compound; case; functional; remark; result
pristine NiAl (110) facet; Nb atom (bonded to 5 Cl, and to Ni of the surface) of intact adsorbed NbCl5, adsorption density 1.08 nm⁻²; r2SCAN on r2SCAN+rVV10 geometries; -; "Nb Bader charge (ground state) 1.87 e; Q_Bader of Nb (final state, incl. core-hole charge) 1.47 e; ground-state spin moment on the niobium atom 0.86 μB; local spin moment of Nb in the presence of the core hole 1.84 μB; number of electrons gained by the adsorbate on core-hole formation from Bader analysis, which overestimates the charge transfer 1.26"
substitutional niobium on an tantalum site in a-Ta4N; averaged over the different sites; DFT (r2SCAN); a learned potential made the glass; "Bader charge of Nb 0.47 e; V_Bader(Nb) 16.3 Å^3; Nb magmom 0 μB; distance from Nb to its nearest neighbor 2.16 Å"